Simulation summary

formula & symmetry & system & theory & remark & result \\
\hline
a-InGaZnO4 (low density, 5.24 g/cc) & - & In atom (neighbours O at 2.12, 2.13, 2.14, 2.17 and 2.20 Å; nearest metal Zn at 3.12 Å; 5.33 Å from the defect) at an O vacancy (charge +1; the missing O was bonded to 1 Ga and 2 Zn; nearest metals Ga at 1.9 Å, Zn at 2.3 Å, Zn at 2.3 Å, Zn at 3.1 Å and In at 3.7 Å) & LAK on r2SCAN geometries & not checked against measurements; a learned potential made the glass; the isotropic part lacks core polarization; this form is never the stable one in HSE06 & Fermi contact term for ¹¹⁵In 129 MHz; ¹¹⁵In HFCC (smallest-magnitude principal component) 127 MHz; middle eigenvalue of the In-115 hyperfine matrix (ordered by magnitude) 127 MHz; principal value of A(¹¹⁵In) with the largest magnitude 133 MHz \\
Al(CH3)Cl* → Al(CH3)* + Cl* on the Al-terminated Al3Ti(110) surface & - & - & r2SCAN+rVV10//rev-vdW-DF2 & the same calculation in rev-vdW-DF2 missed its lab check; the top lies below the separated reactants or products & intrinsic activation energy of the surface step, from the adsorbed reactant 0.25 eV \\
Hf(OiPr)4 adsorbed on Ru(0001), with a quarter layer of O in hcp hollows (2×2) & - & coverage 0.57 per nm², intact & r2SCAN+rVV10 & - & total Bader charge summed over the adsorbate atoms, net of nuclear charge 0.15 e; Δφ upon adsorption -1.05 eV \\
3C-SiC & F-43m & vacancy of Si next to interstitial H, 3C polytype, charge -1, spin 1, about C3v symmetry, nucleus: Si with 4 C at 1.83 to 1.91 Å, 1.83 Å from the atom with the most spin, mean of 6 alike & PBEsol on HSE06 geometries & the isotropic part lacks core polarization & isotropic hyperfine interaction with the ²⁹Si nucleus 8.05 MHz; A_dip(²⁹Si) (A∥ = A_iso + 2A_dip) -0.42 MHz \\
monoclinic As2Se3 & P2_1/c & Br incorporated on the Se sublattice, on the 4e site with 2 As neighbours at a mean 2.43 Å, with the pure elements as reservoirs & r2SCAN+rVV10 with HSE06 band edges & not checked against measurements & E_form (EF at midgap) 0.48 eV; thermodynamically stable charge state at EF = E_VBM + Eg/2 1 e \\
Rh & Fm-3m & Cl hopping between interstitial positions, at the highest saddle for diffusion in three dimensions, Cl next to 7 Rh & DFT (r2SCAN) & - & shortest Cl-Rh interatomic distance 2.06 Å; Cl offset from the nearest ideal Rh position 1.56 Å; Cl jump distance 1.65 Å \\
gas-phase dissociative electron attachment e⁻ + TiCl3(OEt) → TiCl2(OEt)⁻ + Cl & - & - & B2GP-PLYP-D3(BJ)//ωB97X-D3(BJ) & not checked against measurements & reaction threshold energy from thermochemistry at 0 K 2.96 eV \\
amorphous 10:1:1 indium-gallium-zinc oxide & - & H atom (neighbours In at 1.85 Å (which has 3 O), In at 1.95 Å (4 O); nearest O at 2.51 and 2.51 Å) at an O vacancy holding two H (charge 0; as two H on metals; the missing O was bonded to 3 In; nearest metals In at 1.7 Å, In at 2.3 Å, In at 2.3 Å, In at 3.1 Å and In at 3.6 Å) & DFT (r2SCAN) & such values missed their lab check, which had only other elements; a learned potential made the glass & ²H C_Q 0.048 MHz; quadrupole asymmetry parameter η 0.23 \\
Si2 adsorbed on Ir(211) & - & - & rev-vdW-DF2 & this method missed its lab check; some starts fell apart, so it may be short-lived & E_f (vs. SiH4(g), H2(g)) -3.55 eV \\
C & Fd-3m & W on C's site, neutral, 2 unpaired electrons, 1e20 defects/cm³ & HSE06 (partly with r2SCAN force constants) + T-matrix and Boltzmann transport & the same calculation in r2SCAN missed its lab check; leaves out scattering by the defect's spin or reorientation; from a small supercell, whose images affect the defect strongly & phonon thermal conductivity at 300 K with the defect's mass mismatch but unchanged force constants 524 W/m·K; LTC at 300 K with the defect modelled solely by changes in interatomic force constants 766 W/m·K \\
ordered Ge0.25Si0.75 & P-4m2 & interstitial Au atom, an ordered alloy & DD-RSH-CAM & a lower state may be missing; spin-orbit coupling matters here, and is left out; less sure for a partly filled d or f shell; a charge may not be stable; this method missed its lab check & donor level (+1/0) above Ev 0.68 eV; donor level (+1/0) below Ec 0.21 eV; acceptor level (0/-1) above Ev 0.81 eV; acceptor level (0/-1) below Ec 0.08 eV \\
amorphous SiO2 with 4.1 OH per nm² & - & reaction [C5H15N2Si]* + Ru(tmm)(CO)3 → [C5H15N2Si]Ru(tmm)(CO)2* + CO (Ru(tmm)(CO)3 = tricarbonyl(trimethylenemethane)ruthenium) at a full inhibitor layer of tris(dimethylamino)(methyl)silane (bound by SiMe(NMe2)3 + H* → SiC5H15N2* + C2H7N; 1.4 per nm²), 1.45 nm² cell & optB88-vdW//r2SCAN+rVV10 & not checked against measurements; an unconfirmed saddle; one patch of a glass that a learned potential made; the slab has a lower form & transition-state energy relative to the separated reactants 1.16 eV; activation barrier relative to the adsorbed state 2.01 eV \\